Calculations on the W_Hf–V_O center in monoclinic HfO2 (P2_1/c, #14) (charge -2, spin 1, on the O site with 3 Hf at a mean 2.08 Å, about C1 symmetry, nucleus: W with 4 O at 2.06 to 2.18 Å and 2 Hf at 2.75 to 2.77 Å, part of the defect and with the most spin) with HSE06 (remark: transition-metal guests' couplings missed their lab check; the ground state is unsure; much of the isotropic part may be the PAW potential's error; the PAW potential made test molecules' isotropic parts too large; the orbital term is left out, and may be large; the isotropic part lacks core polarization; in a test radical the isotropic part was over 25% off the all-electron value) yield a tungsten-183 isotropic HFCC of -78.5 MHz.